rev-vdW-DF2//r2SCAN+rVV10 run on O-covered TiN(111) (1 ML O in the sites the next N layer would occupy), 1/3 of the O carrying H, reaction O-H* + Ru(tmm)(CO)3 → O-Ru(CO)3(tmm·H)* (Ru(tmm)(CO)3 = tricarbonyl(trimethylenemethane)ruthenium) at a full inhibitor layer of trimethoxy(propyl)silane (bound by Si(nPr)(OMe)3 + H* → SiC5H13O2* + CH4O; 1.8 per nm²), less one molecule per cell,, 1.62 nm² surface unit cell (remark: not checked against measurements) finished: energy of the adsorbed products relative to the separated reactants = -0.47 eV
HSE06 run on bixbyite indium oxide, Mo replacing In, indium site having 6 oxygen neighbours, mean distance 2.19 Å, excess of spin-up over spin-down worth 0 μB at charge +3 and 1 μB at charge +2 (remark: the host also self-traps holes; such energies were too low in their lab check) finished: vertical transition energy for radiative hole capture, initial charge state +2 = 0.73 eV, vertical valence-band-to-defect transition energy, initial charge +3 = 2.52 eV
LAK on r2SCAN geometries run on amorphous InGaZnO4 of low density (4.75 g/cm³), H atom (neighbours In at 1.78 Å (which has 4 O); nearest O at 2.72 and 2.74 Å) at an O vacancy holding one H (charge -1; as H on metal; the missing O was bonded to 3 In; nearest metals In at 2.0 Å, In at 2.6 Å, In at 2.9 Å, Zn at 3.1 Å and In at 3.6 Å) (remark: such values missed their lab check, which had only other elements; a learned potential made the glass; metals trap two of the electrons, and in HSE06 such forms are almost never as stable as charge +1) finished: ²H quadrupole coupling constant C_Q = 0.051 MHz, asymmetry ηQ of the quadrupole coupling tensor = 0.18
DD-RSH-CAM run on 3C-SiC (space group F-43m), interstitial Mo (remark: a lower state may be missing; a further charge may be stable; a charge may not be stable; this method missed its lab check) finished: highest stable charge state = 4 e
LAK ΔSCF on r2SCAN geometries run on metal-insulator-metal structure with Mo(110) electrodes and an amorphous Al2O3 dielectric, O atom (bonded to 2 Al at 1.67 to 1.70 Å with an angle of 149°; 5.4 Å into the amorphous Al2O3 from the electrode's outer plane) in a stack (remark: atoms' shifts narrowly missed their lab check; one small model of the interface; the stack has a lower, rebuilt form; the oxide's binding energies are probably too high) finished: O 1s binding energy relative to the Fermi level, calibrated to one measured line = 530.80 eV
r2SCAN+rVV10 run on bare (100) face of copper, full inhibitor layer of aniline (bound by aniline → C6H6N* + ½ H2), 1.01 nm² supercell, coverage of 3.9 molecules/nm² finished: work function = 3.80 eV
HSE06 on r2SCAN geometries run on non-crystalline Ga-Zn oxide of metal composition Ga:Zn = 1:1, O atom (bonded to 2 Ga and 1 Zn; 3.22 Å from the defect) at interstitial H (charge +1; as a hydroxyl; nearest metals Zn at 2.3 Å, Zn at 2.4 Å, Zn at 2.5 Å, Zn at 2.8 Å and Zn at 3.2 Å) (remark: such values missed their lab check; a learned potential made the glass) finished: ¹⁷O QCC (C_Q) = 4.60 MHz
LDA run on Ga-substituted m-phase Hf0.5Zr0.5O2 (P21/c) with a Ga cation fraction of 12.5% and a compensating O-vacancy fraction of 3.12%, epitaxial constraint: polar phase (111), biaxial strain -2%, orientation of lowest energy for this phase, 1 SQS, Hf14Zr14Ga4O62 (remark: not checked against measurements; the monoclinic phase is strongly distorted) finished: minimum pseudocubic lattice parameter = 4.999 Å, middle pseudocubic lattice parameter = 5.075 Å, longest pseudocubic lattice constant = 5.266 Å
optB88-vdW//rev-vdW-DF2 run on loss of one H atom from adsorbed CHC(C)NH2 to the Co(0001) surface, leaving CC(C)NH2* and H* (remark: not checked against measurements) finished: energy of reaction with all species adsorbed separately = 0.13 eV
LAK on r2SCAN geometries run on non-crystalline Ga-Zn oxide of metal composition Ga:Zn = 1:5, O atom (of those within 4 Å) whose 1s level changes most at an O vacancy (charge +2) (remark: such values missed their lab check; a learned potential made the glass; some sites include a lasting rearrangement of the glass) finished: absolute value of C_Q(¹⁷O), averaged over 8 sites = 3.06 MHz, ¹⁷O C_Q magnitude (min of 8 sites) = 1.54 MHz, ¹⁷O C_Q magnitude (max of 8 sites) = 4.89 MHz, SD (1σ) of abs(C_Q) for ¹⁷O over 8 sites = 1.20 MHz
rev-vdW-DF2 run on RhCp(CO)2 adsorbed on Rh(111) precovered with 12.7 H per nm², 1.57 nm² surface supercell (remark: this method missed its lab check on clean surfaces) finished: adsorbate binding energy (negative = attractive) = -2.58 eV
HSE06 run on rutile titanium dioxide, Ru replacing Ti, each chemical potential set to the energy per atom of the pure element (remark: a hybrid suits this metal reservoir poorly; not checked against measurements) finished: formation energy (EF = Eg/2) = 6.56 eV, favored charge state for the Fermi level at the gap center = 0.00 e, formation energy in the +4 charge state with the Fermi level at the valence band maximum = 3.74 eV, formation energy in the +3 charge state with the Fermi level at the valence band maximum = 3.90 eV, formation energy in the +2 charge state with the Fermi level at the valence band maximum = 4.38 eV, formation energy in the +1 charge state with the Fermi level at the valence band maximum = 4.96 eV
r2SCAN+rVV10 run on one Cr atom on free-standing graphene with a four-atom hole (one C and its three neighbours) whose 6 rim atoms each carry one H, at the transition state for passing through (remark: a lower path may be missing) finished: atom–sheet distance, measured from the sheet's mid-plane = 0.42 Å, net atomic charge of Cr from Bader analysis = 1.03 e, Hirshfeld magnetic moment of Cr = 4.02 μ_B, net magnetic moment (spin) = 4 μ_B, shortest chromium–carbon distance = 2.08 Å, energy required to deform the sheet = 1.11 eV
PBE0-D3(BJ)//ωB97X-D3(BJ) run on gas-phase reaction Si(CH3)2(N(CH3)2)2 + Si(NH2)4 → Si(CH3)2(NH2)(N(CH3)2) + Si(NH2)3(N(CH3)2), second reactant: a molecular model of an amino group; surface modeled: silicon nitride (remark: not checked against measurements) finished: ΔHr(T = 298 K) = 5.6 kJ/mol
transition-state theory on HSE06-D3(BJ)//r2SCAN+rVV10 run on amorphous SiO2 with 4.1 OH/nm², reaction O-H* + Ru(C6H6)(chd) → O-Ru(chd)(C6H6·H)* (Ru(C6H6)(chd) = (benzene)(1,3-cyclohexadiene)ruthenium), lateral cell area 1.45 nm², under 10 Pa of gas (remark: r2SCAN+rVV10 missed its lab check on sticking probabilities; a lower path may exist; one patch of a glass that a learned potential made; the slab has a lower form; with estimated vibrations) finished: log10 of the first-order rate constant for reaction of the adsorbed species, in s⁻¹, at 250 °C = -6.6
LC-ωPBE-D3(BJ)/SMD//B3LYP-D4 run on aqueous oxidation of the Si-H bond of Si(OSiH3)3-H (a cluster model of silicon's native oxide) by H2O2 with H3O⁺, nonconcerted oxidation, 3 additional explicit H₂O, 1 M preformed etchant complex (remark: this method missed its lab check) finished: effective activation Gibbs energy at 25 °C (maximum rise above the lowest preceding minimum, reactants included) = 133.4 kJ/mol, log10 of the Eyring rate constant per bond (s⁻¹) at 25 °C and 1 M preassociated etchant = -10.6
PBEsol ΔSCF on r2SCAN+rVV10 geometries run on pristine p(2×2)-reconstructed Si(100) with buckled dimers, surface Si atom (bonded to 3 Si, and to F of the adsorbate; 0.3 Å below the adsorbate-free surface's top heavy atom; one of 3 alike) beside reacted SF6 (split into F3S (on Si) and 3 × F (on Si)), surface concentration Γ = 0.85 nm⁻² (remark: its lab check passed, but had no case like this; other products may be lower) finished: EB(Si 2p3/2) (adsorbate-free surface E_vac = 0, calibrated to one experimental line) = 105.42 eV, Si 2p3/2 core-level shift with respect to the substrate line = 1.08 eV
r2SCAN+rVV10 run on clean GaAs(110), C atom (bonded to 3 H and Si; one of 3 alike) of intact adsorbed SiMe3(NMe2), surface concentration Γ = 0.74 nm⁻² finished: length of the C–H bond = 1.09 Å, length of the C–Si bond = 1.86 Å, perpendicular height above the outermost heavy atom of the adsorbate-free substrate = 3.3 Å
B2GP-PLYP-D3(BJ)//ωB97X-D3(BJ) run on gas-phase dissociative ionization e⁻ + NEt3 → CH3CHN(CH2CH3)2 + H⁺ + 2 e⁻, parent molecule: triethylamine (remark: this method's mean absolute error is over its lab check's limit) finished: 0 K thermochemical threshold energy = 17.29 eV
LDA run on a parallel bilayer of BN in Ab Bc stacking, under a vertical pressure of 0.5 GPa, sites lettered from the bottom, anions in capitals (remark: not checked against measurements) finished: perpendicular distance between facing atomic planes of neighbouring layers = 3.173 Å, change in electrostatic potential from the bottom vacuum to the top vacuum = 170.6 mV, rigid-layer shear (C) mode frequency = 40.2 cm-1, interlayer breathing mode frequency in the rigid-layer approximation = 91.1 cm-1, electrostatic potential offset Δφ of the upper layer relative to the lower (averaged over atomic positions) = 165.8 mV
PW6B95-D3(BJ)//ωB97X-D3(BJ) run on gas-phase Cl/N(CH3)2 exchange between TaCl5 and Al(N(CH3)2)3 yielding Ta(N(CH3)2)Cl4 and Al(N(CH3)2)2Cl (remark: not checked against measurements) finished: ΔHr(T = 298 K) = -75.0 kJ/mol
ωB97X-D3(BJ) run on gaseous CH3OO, name: methylperoxyl radical finished: Hirshfeld fragment charge q(CH3) = 0.16 e, lowest O Hirshfeld atomic charge = -0.13 e, Hirshfeld charge of the most positive oxygen atom = -0.02 e, integrated spin density on the CH3 fragment (Hirshfeld partitioning) = 0.03, lowest Hirshfeld spin population on a single O atom = 0.31, highest Hirshfeld atomic spin density on any O atom = 0.67
PBEsol ΔSCF on r2SCAN geometries run on amorphous HfO2 and amorphous SiO2 between TiN(001) electrodes with 1.7 more O per nm², Ti atom (bonded to 5 N at 2.08 to 2.15 Å and 1 O at 2.14 Å; bonded to the added O; 2.1 Å into the electrode from the electrode's outer plane against the amorphous SiO2) at O on N's site (4.2 Å into the electrode from the electrode's outer plane against the amorphous HfO2) in a stack (remark: atoms' shifts narrowly missed their lab check; one small model of the interface) finished: Ti 2p3/2 binding energy relative to the Fermi level, calibrated to one measured line = 455.44 eV, Ti 2p core-level shift relative to the mean binding energy inside the defect-free electrode = -0.13 eV, initial-state component of the Ti 2p binding-energy shift, referenced to the average peak position inside the electrode in the defect-free structure = -0.08 eV, total minus initial-state Ti 2p core-level shift, both measured from the mean line inside the electrode in the defect-free model = -0.05 eV
r2SCAN+rVV10 run on CuCl2(001) surface, reaction Cu* + 2 Cl* + 2 pyridine(g) → Cu vacancy + CuCl2(py)2(g) (py = pyridine) at a top Cu atom (originally bonded to 4 Cl), surface unit cell of 1.67 nm² (remark: not checked against measurements; a lower magnetic state may exist) finished: overall reaction energy, normalized per atom removed = 1.18 eV
r2SCAN run on monoclinic hafnium oxide (space group P21/c), interstitial Cr atom (remark: a lower state may be missing) finished: no. of unpaired e⁻ (charge +5) = 1, no. of unpaired e⁻ (charge +4) = 2, no. of unpaired e⁻ (charge +3) = 3, no. of unpaired e⁻ (charge +2) = 4, no. of unpaired e⁻ (charge +1) = 3, no. of unpaired e⁻ (charge 0) = 2
rev-vdW-DF2 run on CH2NH2_ads → CHNH2_ads + H_ads on silicon-terminated tetragonal WSi2(112) (remark: this method missed its lab check; the barrier may be too low, as DFT didn't follow the whole path) finished: transition-state energy relative to the adsorbed reactant = 1.19 eV
r2SCAN+rVV10 run on (100) face of cubic TaN carrying 10.4 adsorbed chlorine atoms per nm², with no adsorbates beforehand, reaction Cl(g) → Cl(surface), surface unit cell of 0.77 nm² (remark: not checked against measurements; a rebuilt layer, which a real surface needn't reach; r2SCAN+rVV10's magnetism here may be an artefact; the slab may be too thin; the starting surface has a lower form) finished: average ΔE of reaction over the coverage range from zero to the present coverage = -3.93 eV
LAK + Boltzmann transport with a constant mean free path run on rock-salt HfN (space group Fm-3m), r2SCAN structure (remark: the same calculation in r2SCAN missed its lab check) finished: 295 K Hall concentration (unsigned, from the mean Hall coefficient) = 5.31 ×10²² cm⁻³, Hall mobility per nm of mean free path at 295 K = 1.78 cm2/V·s
HSE06 on r2SCAN geometries run on non-crystalline In-Zn oxide of metal composition In:Zn = 1:5, In atom (neighbours O at 2.11, 2.11, 2.12, 2.17 and 2.32 Å; nearest metal Zn at 2.89 Å; 2.74 Å from the defect) at interstitial H (charge 0; as H on metal; nearest metals Zn at 1.6 Å, Zn at 1.8 Å, In at 2.7 Å, Zn at 2.9 Å and Zn at 2.9 Å) (remark: a learned potential made the glass; the structure isn't a minimum in HSE06; this method's Ga and In couplings were 30 to 70% too small in two measured radicals; the isotropic part lacks core polarization; this form is never the stable one in HSE06) finished: ¹¹⁵In Fermi contact hyperfine coupling = -51.6 MHz, ¹¹⁵In hyperfine coupling tensor principal component (smallest in magnitude) = -50.0 MHz, ¹¹⁵In hyperfine interaction along the principal axis of second-strongest coupling = -51.3 MHz, ¹¹⁵In hyperfine coupling tensor principal component (largest in magnitude) = -53.5 MHz
ωB97M-V without VV10//ωB97X-D3(BJ) run on gaseous GaClI2, name: chlorodiiodogallium (remark: not checked against measurements) finished: static isotropic electronic polarizability α_iso = 16.8 Å³
HSE06-D3(BJ)//r2SCAN+rVV10 run on amorphous Al2O3 with 7.2 OH/nm², reaction O-H* + MoCl5 → O-MoCl4* + HCl at a full inhibitor layer of 1,2,4-triazole (bound by triazole + OH* → C2H2N3* + H2O; 2.7 per nm²), less one molecule per cell,, 1.11 nm² surface unit cell (remark: not checked against measurements; one patch of a glass that a learned potential made; the slab has a lower form) finished: transition-state energy relative to the separated reactants = -1.34 eV, activation barrier relative to the adsorbed state = 0.55 eV, change in transition-state energy due to the inhibitor (inhibited − uninhibited, most favorable site on each) = 0.10 eV, energy of the adsorbed products relative to the separated reactants = -2.43 eV, ΔEr for non-interacting reactants going to non-interacting products = -1.91 eV
scalar-relativistic LDA run on isolated neutral Cr–La atom pair, lowest electronic state found, relative to the separated-atom limit (remark: not checked against measurements) finished: V(r = 2.2 Å) = -3.067 eV